FrScSe2(11-20) surface [P63/mmc], slab thickness = 4.0 Å
functional: PBEsol
CBM depth below vacuum: 2.51 eV

Ti4In(010) surface [Immm], slab thickness = 3.9 Å
functional: PET-MAD-S 1.6 (machine-learned potential)
surface energy γ: 1.80 J/m²

Ga6NSb2PAs2 [Pm]
functional: SOGGA
remark: doubtful: it includes the strain energy of another functional's geometry
alloy formation enthalpy from the Pm parent compounds Ga6NP3As2 and Ga6NSb3As2: 31.02 meV atom⁻¹

NbCrGaC [P63mc], Si substituting for C, 1 in 8
functional: r2SCAN
electronic density of states near the Fermi level (within about 0.4 eV): 0.590 states/eV per atom

Ag4Hg3Sn2Se9 [P1], Au atom occupying a Hg lattice site (Au_Hg) (site 1 of 3), substituted fraction x = 1/6
functional: PBEsol
energy of substitution: 0.79 eV

ZrAuGe2 [C2/m]
functional: vdW-DF3-opt1
electronic density of states near the Fermi level (within about 0.4 eV): 0.456 states/eV per atom

HfRuPdGa [I-4m2]
functional: WC
electronic density of states near the Fermi level (within about 0.2 eV): 0.278 states/eV per atom
avg. Fermi velocity vF: 6.716 10⁵ m/s

RhPt8Al2(001) surface [C2/m], slab thickness = 11.8 Å
functional: r2SCAN+SOC
electronic density of states near the Fermi level (within about 0.2 eV): 0.811 states/eV per atom

HfCo4As2 [P42/mnm]
functional: r2SCAN
remark: doubtful
polycrystalline shear modulus in the Voigt-Reuss-Hill approximation: 79.76 GPa
VRH-averaged elastic modulus E: 208.1 GPa
C11: 255.6 GPa
C12: 143.0 GPa
C13: 126.6 GPa
C33: 297.0 GPa

Co4InSe8 [I-4m2]
functional: r2SCAN-L
electronic density of states near the Fermi level (within about 0.4 eV): 0.654 states/eV per atom

FeCo3Pd2(11-20) surface [P3m1], slab thickness = 3.9 Å
functional: r2SCAN
surface energy γ: 1.98 J/m²

CsKMnCl4Br2 [I-4m2]
functional: MACE-MPA-0 (machine-learned potential)
ΔEf: -1.49 eV per atom

La2ScAg(110) surface [P4mm], slab thickness = 15.1 Å
functional: r2SCAN+SOC
electronic density of states near the Fermi level (within about 0.2 eV): 1.217 states/eV per atom

A15 Nb3Al [Pm-3n], Cd substituting for Al, 6.25% Cd
functional: r2SCAN
electronic density of states near the Fermi level (within about 0.4 eV): 1.175 states/eV per atom

Ga3Al5As8 [Pm], neutral As vacancy (site 8 of 8), 32-atom cell
functional: HSE06
calculated ε(lowest unoccupied) − ε(highest occupied): 0.000 eV

Sr6Pt2Au [P-31m]
functional: PBEsol
electronic density of states near the Fermi level (within about 0.2 eV): 0.488 states/eV per atom
polycrystalline shear modulus in the Voigt-Reuss-Hill approximation: 11.88 GPa
VRH-averaged elastic modulus E: 31.30 GPa
C11: 43.41 GPa
C12: 22.35 GPa
C13: 20.97 GPa

AgCdInS3(010) surface [Cm], slab thickness = 4.1 Å
functional: HSE06
calculated band gap: 2.64 eV

L12 Pt3Sn [Pm-3m], (311) surface, 7.2 Å film
functional: r2SCAN
calculated band gap: 0.00 eV

B8 AlAs, Si atom occupying an Al lattice site (Si_Al), substituted fraction x = 1/18
functional: PBEsol
electronic density of states near the Fermi level (within about 0.4 eV): 0.224 states/eV per atom

Co3Ni2Ag(11-20) surface [P-6m2], slab thickness = 5.1 Å
functional: HSE06
calculated band gap: 0.00 eV

CrMoCN(11-20) surface [P3m1], slab thickness = 7.0 Å
functional: r2SCAN+rVV10
remark: doubtful: it includes the strain energy of another functional's geometry
surface energy γ: 2.99 J/m²

RuCoAl [Cmcm]
functional: LDA
electronic density of states near the Fermi level (within about 0.2 eV): 1.127 states/eV per atom
spin polarisation near the Fermi level: -11.88 %
maximum atom-resolved spin moment: 1.330 μB

LiGaSi2O6 clinopyroxene(001) surface [C2/c], slab thickness = 9.9 Å
functional: LDA
CBM depth below vacuum: 4.39 eV

MgY4AuZn2 [R-3m]
functional: SG4
electronic density of states near the Fermi level (within about 0.4 eV): 0.831 states/eV per atom

HgZn2O3 [Fdd2], (010) surface, 10.2 Å film
functional: BEEF-vdW
CBM depth below vacuum: 5.27 eV

VCr7 [I4/mmm]
functional: r2SCAN
mean atomic volume: 11.5 Å3/atom

ordered Ge0.125Si0.875 [I-42m], Al atom occupying a Si lattice site (Al_Si) (site 2 of 3), substituted fraction x = 1/28
functional: r2SCAN
energy of substitution: 0.93 eV

MgCdZn4O6, thin (100)-oriented layer, t_film ≈ 13 Å, surface ∥ parent {001}_tet
functional: TASK
CBM depth below vacuum: 2.95 eV

Sc5SeS5 [P-1], Hf substituting for Sc (site 2 of 3), 1 in 15
functional: PBEsol
electronic density of states near the Fermi level (within about 0.4 eV): 0.380 states/eV per atom

YNi2Cu(11-20) surface [R-3m], slab thickness = 6.1 Å
functional: r2SCAN
work function φ: 4.11 eV

Fe2Co2Pd(101) surface [I4/mmm], slab thickness = 10.9 Å
functional: PET-OMat-S (machine-learned potential)
surface energy γ: 2.14 J/m²

Cs2NaTiCl6, thin (110)-oriented layer, around 11 angstroms thick, outermost chlorine swapped out for bromine
functional: r2SCAN
ionization potential (IP): 4.76 eV